- InAlN2 (P3m1), +0.8% biaxial strain in the (0001) plane: CHGNet 0.3.0+D3(BJ) (machine-learned potential) (remark: without LO-TO splitting) maximum zone-center phonon frequency (no LO-TO splitting) 679 cm-1